r²SCAN predicts that PbGeSiO6 (P2) has a mean bond length between the Pb site and its 4 nearest neighbours of 2.048 Å.

GGA-PBE gives PbSi5Ge6 (Cm) a mean bond length between the Pb site and its 4 nearest neighbours of 2.683 Å.

r²SCAN gives ordered PbGe1.5Si3.5 (Cm) a mean bond length between the Pb site and its 4 nearest neighbours of 2.777 Å.

GGA-PBEsol gives ordered PbS0.2Te0.8 (C2/m) a mean bond length between the Pb site and its 4 nearest neighbours of 3.140 Å.

GGA-PBE predicts that ordered Sn2.5Ge1.5Pb (Cm) has a mean bond length between the Pb site and its 4 nearest neighbours of 2.875 Å.

GGA-PBEsol predicts that Pb2Ge3Si3 (Cm) has a mean bond length between the Pb site and its 4 nearest neighbours of 2.728 Å.

GGA-PBEsol predicts that PbSi3C3Sn (Cm) has a mean bond length between the Pb site and its 4 nearest neighbours of 2.720 Å.

r²SCAN predicts that Sn6PbSi3 (tin lead silicide) (Cm) has a mean bond length between the Pb site and its 4 nearest neighbours of 2.800 Å.

GGA-PBE predicts that Pb2SiN4 (Cc) has a mean bond length between the Pb site and its 4 nearest neighbours of 2.227 Å.

GGA-PBE gives Sn2PbSi5 (Pm) a mean bond length between the Pb site and its 4 nearest neighbours of 2.714 Å.

GGA-PBE predicts that Sn2GePb (Pm) has a mean bond length between the Pb site and its 4 nearest neighbours of 2.894 Å.

GGA-PBEsol gives ordered PbGe2.5Si2.5 (Pm) a mean bond length between the Pb site and its 4 nearest neighbours of 2.612 Å.

GGA-PBEsol predicts that Pb5HgSTe5 (Cm) has a mean bond length between the Pb site and its 4 nearest neighbours of 3.079 Å.

GGA-PBE gives PbSi3C (C2/m) a mean bond length between the Pb site and its 4 nearest neighbours of 2.970 Å.

GGA-PBEsol gives PbSc2ZrO6 (P21/c) a mean bond length between the Pb site and its 4 nearest neighbours of 2.382 Å.

rev-vdW-DF2 gives Pb7GeO8 (Cm) a mean bond length between the Pb site and its 4 nearest neighbours of 2.425 Å.